DFT results

* rhombohedral NiFe in R-3m: SCAN (remark: doubtful: it includes the strain energy of another functional's geometry) total energy with respect to the CsCl structure type -20.47 meV atom⁻¹
* hexagonal GaBi in P63/mmc: r2SCAN (remark: doubtful: it includes the strain energy of another functional's geometry) total energy with respect to the CsCl structure type -68.70 meV atom⁻¹